Simulation summary

1. ion-pair production in the gas phase (e + WF5(OH) → WF4(OH)⁺ + F⁻ + e): ωB97M-V//ωB97X-D3(BJ) (remark: not checked against measurements) minimum energy thermochemically required for the reaction at 0 K 9.95 eV
2. alpha-quartz SiO2, nearest-neighbor P_{Si}–C_{Si} pair, charge 0, spin 1/2, about C1 symmetry, nucleus: Si with 4 O at 1.61 to 1.62 Å, 2.89 Å from the atom with the most spin: r²SCAN on HSE06 geometries (remark: this charge is never the stable one) spin-up minus spin-down electron count in the atom's Voronoi cell 0.014 electrons